Calculated properties

Q: What does PET-OMat-S (machine-learned potential) give for V substituting for Mn in TiNbMnRu in P4mm (1 in 8)?
A: The energy of substitution is 0.5 eV.

Q: What does r2SCAN give for Ag at the Mg position (Ag$_{\mathrm{Mg}}$) in monoclinic Mg$_{2}$C$_{3}$ in C2/m (1 out of 24)?
A: The energy of substitution is 3.0 eV.

Q: What does r2SCAN+SOC give for Nb at the Hf position (Nb$_{\mathrm{Hf}}$) (site 1 of 2) in monoclinic Hf$_{2}$InTe$_{4}$ in P2/m (1 out of 8) (remark: doubtful: it includes the strain energy of another functional's geometry)?
A: The energy of substitution is 1.4 eV.

Q: What does r2SCAN give for Sn at the Al position (Sn$_{\mathrm{Al}}$) in cubic Ag$_{7}$Al in Fm$\bar{3}$m (1 out of 4)?
A: The energy of substitution is 0.2 eV.

Task: estimate the OFR2 result for Sb substituting for P (site 1 of 2) in NaYP2O7 in P21 (1 in 8) (remark: doubtful: it includes the strain energy of another functional's geometry).
Answer: energy of substitution 4.8 eV

Q: What does r2SCAN+SOC give for Zn substituting for Ga (4-fold site) in Sr2Pt4Ga3Si in C222 (1 in 9) (remark: doubtful: it includes the strain energy of another functional's geometry)?
A: The energy of substitution is 0.3 eV.

Q: What does MS-B86bl give for Sc at the Sr position (Sc$_{\mathrm{Sr}}$) in monoclinic SrWO$_{4}$ in C2/c (1 out of 4) (remark: doubtful: it includes the strain energy of another functional's geometry)?
A: The energy of substitution is 2.3 eV.

Task: estimate the HSE06 result for Na at the Nb position (Na$_{\mathrm{Nb}}$) in A15 Nb$_{3}$Ir (1 out of 24) (remark: doubtful).
Answer: energy of substitution 3.6 eV

Task: estimate the PBEsol result for Mo at the Ta position (Mo$_{\mathrm{Ta}}$) in tetragonal Ti$_{3}$TaRu$_{2}$ in P4/mmm (1 out of 4).
Answer: energy of substitution 0.0 eV

Q: What does HSE06 give for P substituting for C in Nb4C2SiGe in P-6m2 (1 in 8)?
A: The energy of substitution is 0.8 eV.

Task: estimate the r2SCAN+D3(BJ)-ATM result for S at the O position (S$_{\mathrm{O}}$) (site 4 of 4) in monoclinic Zn$_{3}$Ta$_{2}$O$_{8}$ in C2/c (1 out of 16).
Answer: energy of substitution 2.8 eV

Q: What does PBEsol give for W substituting for Ta in Ta2Pd3 in I4/mmm (1 in 10)?
A: The energy of substitution is 0.6 eV.

Q: What does PBEsol give for Cd at the In position (Cd$_{\mathrm{In}}$) (site 1 of 2) in rhombohedral KInCl$_{3}$ in R3 (1 out of 8) (remark: doubtful)?
A: The energy of substitution is 0.7 eV.

Q: What does SevenNet-0 (machine-learned potential) give for Ni at the Cu position (Ni$_{\mathrm{Cu}}$) (14-fold site) in rhombohedral Cu$_{17}$In$_{2}$ in R$\bar{3}$m (1 out of 34)?
A: The energy of substitution is 0.0 eV.

Q: What does SevenNet-l3i5 (machine-learned potential) give for Ta at the Rh position (Ta$_{\mathrm{Rh}}$) in tetragonal Ti$_{2}$Rh in I4/mmm (1 out of 9)?
A: The energy of substitution is 2.6 eV.

Q: What does HSE06 give for Ag at the Mg position (Ag$_{\mathrm{Mg}}$) in tetragonal MgWPt$_{2}$ in P4/mmm (1 out of 8)?
A: The energy of substitution is 1.0 eV.